Computed values

1. TaNbSb2 (Imm2), (010) surface, 9.3 Å film: LAK (remark: doubtful: it includes the strain energy of another functional's geometry) surface energy γ 1.5 J m-2
2. CuN3Si2(110) surface (Cmc2_1, no. 36), 14.2 Å film: PBEsol ionisation energy 4.7 eV
3. Cl3Cs2Li(110) surface (Cmcm, no. 63), 12.6 Å film: PET-OMAD-S (machine-learned potential) surface energy γ 0.2 J m-2
4. NbO5Ta (P2_1/m, no. 11), neutral vacancy on the tantalum sublattice, 28-atom cell: PBE total magnetic moment per cell 5 Bohr magnetons, largest local spin magnetic moment μ_spin 0.835 Bohr magnetons